We ran HSE on PtNi7 in No. 187 (+0.5% uniaxial strain along [11-20]) (remark: doubtful: the cell isn't fully relaxed) and found that its average volume per atom is 12.3 Å³ per atom.

When AgSn2InTe4 in No. 10 (-1.5% biaxial strain in the (100) plane) is calculated with rMS-RPBEl, the electronic DOS in a window of about ±0.2 eV centered on the Fermi energy is 0.407 states/eV per atom.

We ran PET-OMat-S (machine-learned potential) on NbRhNi2 in P4/mmm (remark: without LO-TO splitting) and found that its highest-frequency Γ mode without LO–TO splitting is 238 1/cm.

We ran HSE on CaNiSi2 in R-3m (remark: without LO-TO splitting) and found that its highest-frequency Γ mode without LO–TO splitting is 341 1/cm.

We ran r²SCAN on LuHgSn2 in No. 129 and found that its average volume per atom is 24.0 Å³ per atom.

We ran optB86b-vdW on Ti3VCrN5 in No. 160 (+2% biaxial strain in the (0001) plane) and found that its electronic DOS in a window of about ±0.2 eV centered on the Fermi energy is 0.511 states/eV per atom, its spin polarisation of the electronic states near the Fermi level is -2.40 % and its highest spin moment of any atom is 2.071 μ_B.

When W2Nb2C3 in No. 12 is calculated with BLYP, the electronic DOS in a window of about ±0.2 eV centered on the Fermi energy is 0.386 states/eV per atom.

We ran GW (G0W0@PBE) on Cs2PdS2 in No. 36 (-3.6% biaxial strain in the (100) plane) and found that its theoretical bandgap is 2.17 eV.